First-principles data

amorphous SiO$_2$ with 4.1 OH/nm², reaction O-[C3H9Si]* + Cu(dmap)2 → O-Cu(dmap)* + [C3H9Si]dmap (Cu(dmap)2 = bis(1-dimethylamino-2-propoxo)copper) at a full inhibitor layer of (dimethylamino)trimethylsilane (bound by SiMe3(NMe2) + H* → SiC3H9* + C2H7N; 2.8 per nm²), supercell area of 1.45 nm² by r2SCAN+rVV10 (remark: not checked against measurements; an unconfirmed saddle; one patch of a glass that a learned potential made; the slab has a lower form) => E$_{TS}$ − E(separated reactants) 1.67 eV
aminated monoclinic HfO2(001), with 3.8 bridging NH2 and 3.8 bridging OH per nm², reaction N-H* + Ru(EtCp)2 → N-Ru(EtCp)* + EtCpH (Ru(EtCp)2 = bis(ethylcyclopentadienyl)ruthenium), 1.06 nm² cell by optB88-vdW//r2SCAN+rVV10 (remark: r2SCAN+rVV10 missed its lab check on barriers; the slab has a lower form) => E$_{TS}$ − E(separated reactants) 1.36 eV